Task: estimate the DFT (PBEsol) result for InAu2Cu (P4/mmm).
Answer: bulk modulus K 138 GPa